First-principles data

a two-dimensional CuInP2S6 monolayer of the CuInP2S6 type (biaxial strain ε = -2%, zero polar displacement, lattice fixed to that of the polar phase) was studied in r2SCAN+rVV10 (remark: not checked against measurements), where its energy measured from the polar state equals 183.29 meV per 10-atom cell.